At the r2SCAN level, Ni2Pt (C2/c) shows a total magnetic moment per atom of 0.7 μ_B/atom.
At the PBEsol level, the Ni2Ge(11-21) surface (No. 189) (spin-restricted) shows an E_surf of 1.6 J/m^2.